Computed values

monoclinic RbCuMoCl6 in C2
functional: r2SCAN+U+rVV10
energy separation to the next valence band of the same spin: 0.02 eV

cubic CaGd2O4 in Fd-3m
functional: DFT-r2SCAN
energy separation to the next valence band of the same spin: 0.15 eV